At the r²SCAN level, a tetragonal Sc5PtAu4(101) slab [P4/mmm] (slab thickness = 9.9 Å) shows a calculated band gap Eg of 0.00 eV.
According to HSE, a tetragonal Ca3ZrPd4(110) slab [P4/mmm] (slab thickness = 12.0 Å) has a calculated band gap Eg of 0.00 eV.
According to r²SCAN, cubic Cd3SbBr3 [Pm-3m] has a calculated band gap Eg of 0.00 eV.
According to HSE06+D3, triclinic ordered Hf0.25Zr0.25Ti0.5S2 [P-1] has a calculated band gap Eg of 1.13 eV.
At the HISS level, a hexagonal InBiO2(10-10) slab [P63/mmc] (slab thickness = 14.5 Å) shows a calculated band gap Eg of 0.00 eV.
At the LDA level, monoclinic GeS2 [P21/c] shows a calculated band gap Eg of 1.97 eV. Experiment gives GeS2 (amorphous) an optical gap of 3.07 eV.
At the HSE06+D3 level, a sheet of HfZr2TiS8 [P2] (2 layers) shows a calculated band gap Eg of 1.56 eV.
According to r²SCAN, an orthorhombic Co5Ga6(001) slab [Immm] (slab thickness = 6.0 Å) has a calculated band gap Eg of 0.00 eV.